| Crystal | Symmetry | System | Functional | Electron affinity [eV] |
|---|---|---|---|---|
| InScO3 | R3c | (11-20) surface, 8.1 Å film | r2SCAN meta-GGA | 4.3 |